Simulation summary

Task: estimate the DFT-r2SCAN result for the (101) surface of Th2Al3Si4 (Cmce).
Answer: work function 3.80 eV

Q: What does DFT-r2SCAN give for the (111) surface of La3Tl (Pm-3m)?
A: The surface energy is 0.75 J/m².

Q: What does DFT-r2SCAN give for trigonal Ge3Te2Se (No. 164)?
A: The shear modulus is 47 GPa and the Young's modulus is 110 GPa.

Task: estimate the G₀W₀@r²SCAN result for rhombohedral LiAsF6 (No. 148).
Answer: computed band gap by G0W0 11.46 eV

Task: estimate the DFT-r2SCAN result for cubic BaSrCaMoO6 (No. 216).
Answer: density 5.27 g/cm³, energy above competing phases 37 meV/atom and cohesive energy 5.76 eV/atom

Task: estimate the HSE06+D3 result for defect chalcopyrite CdAl2Te4.
Answer: formation energy -0.51 eV per atom

Task: estimate the the study of a defect (r²SCAN, against HSE06's band edges) result for the point defect Zn_i in orthorhombic Ca2GeO4 (No. 62).
Answer: defect's formation energy in mid-gap, under the growth that favours it 0.75 eV and interstitial's formation energy in mid-gap, from its element 0.75 eV

Task: estimate the r²SCAN+rVV10 result for tetragonal K2TcBr4Cl2 (No. 139).
Answer: largest atomic moment 2.06 μB, magnetisation 0.00 T and lead of parallel spins over the best other order -15 meV per magnetic atom

Task: estimate the DFT-r2SCAN result for Ba3CaIr2O9 (P-3m1) (remark: the magnetic order is undecided).
Answer: magnetic moment 0.00 μB per atom

Q: What does the study of doping limits (r²SCAN+rVV10, against HSE06's band edges) give for orthorhombic SrTm2O4 (No. 62)?
A: The n-type doping limit below the conduction-band bottom is 0.19 eV and the p-type doping limit above the valence-band top is 0.36 eV.

Q: What does DFT-r2SCAN give for cubic PrRh2Pb (No. 225)?
A: The density is 11.42 g/cm³, the energy above competing phases is 113 meV/atom and the states at Fermi level is 0.64 per eV per atom.

Q: What does DFT-r2SCAN give for tetragonal HfZn2Al (No. 123)?
A: The formation energy is -0.36 eV per atom.

Task: estimate the DFT-r2SCAN result for tetragonal SrAg9Ga2 (No. 141).
Answer: density 8.62 g/cm³, energy above competing phases 44 meV/atom, cohesive energy 2.88 eV/atom and states at Fermi level 0.33 per eV per atom

Q: What does r²SCAN+rVV10 give for tetragonal Sm16WZn7Sb32 (No. 121)?
A: The formation energy is -0.81 eV per atom.

Task: estimate the DFT-r2SCAN result for tetragonal Fe4CoAl5 (No. 123) (treated as non-magnetic).
Answer: density 6.06 g/cm³, cohesive energy 4.30 eV/atom and states at Fermi level 1.162 per eV per atom

Q: What does DFT-r2SCAN give for delta-SrSiO3?
A: The density is 3.84 g/cm³, the energy above competing phases is 16 meV/atom and the cohesive energy is 6.23 eV/atom.
In the lab, SrSiO3 (hexagonal SrSiO3) shows a density of 3.65 g/cm³ (single crystal).

Q: What does DFT-HSE06 give for scheelite CaCrO4?
A: The computed least direct gap is 3.65 eV.

Task: estimate the DFT-r2SCAN result for orthorhombic Ca3PbSe4 (No. 47) (gap: HSE06, wavelength: 589, thickness: 500).
Answer: computed Kane energy of the transition across the least direct gap 8.72 eV

Task: estimate the DFT-r2SCAN result for tetragonal Ti8CN4 (No. 115).
Answer: volume 11.7 Å³ per atom

Task: estimate the RPBE result for a (0001) slab of rhombohedral Cs2Pd2Sb (No. 166).
Answer: adsorption energy of H by RPBE 0.03 eV, adsorption energy of S by RPBE -1.166 eV and adsorption energy of H less that of S by RPBE 1.19 eV

Q: What does DFT-HSE06 give for rhombohedral InF3 (No. 167) (remark: relaxed again to an a axis 6% longer than its try's)?
A: The bulk modulus in HSE06 is 16 GPa, the shear modulus in HSE06 is 22 GPa and the Young's modulus in HSE06 is 44 GPa.

Task: estimate the DFT-PBEsol result for orthorhombic LiV2N3 (No. 63).
Answer: formation energy -1.06 eV per atom

Q: What does DFT-r2SCAN give for tetragonal Ta5GaB2 (No. 140)?
A: The density is 14.50 g/cm³, the energy above competing phases is 19 meV/atom, the cohesive energy is 7.45 eV/atom and the states at Fermi level is 0.41 per eV per atom.

Task: estimate the DFT-r2SCAN result for a (210) slab of B1 InP.
Answer: surface energy 0.58 J/m²
Experimentally, InP (F-43m) has a surface energy of 0.86 J/m² ((110) face, fracture surface energy).

Task: estimate the r²SCAN+rVV10 result for tetragonal Th4PdAg (No. 97).
Answer: density 11.79 g/cm³, energy above competing phases 18 meV/atom, cohesive energy 5.77 eV/atom and states at Fermi level 1.00 per eV per atom

Q: What does DFT (LDA) give for hexagonal Nb5Ga4 (No. 193)?
A: The formation energy is -0.40 eV per atom.

Q: What does DFT-r2SCAN give for hexagonal YHf2N3 (No. 186)?
A: The magnetic moment is 0.00 μB per atom.

Task: estimate the DFT-PBEsol result for triclinic Ba7Cu24ZrO32 (No. 1).
Answer: formation energy -1.15 eV per atom

Q: What does r²SCAN+rVV10 give for rhombohedral Lu2AsTe (No. 166)?
A: The formation energy is -1.59 eV per atom.

Q: What does r²SCANh give for Sn8Nb7O24(PO4) (Cm)?
A: The volume is 14.1 Å³ per atom.

Q: What does DFT-HSE06 give for orthorhombic TlCuHfS3 (No. 63)?
A: The magnetic moment is 0.00 μB per atom.

Task: estimate the DFT-r2SCAN result for Cu2MgSnTe4 (I-42m).
Answer: volume 30.0 Å³ per atom